Calculated properties

Crystal	Space group	Method	Calculated band gap [eV]
Zn5C2Te	P-62m	DFT-r2SCAN	0.19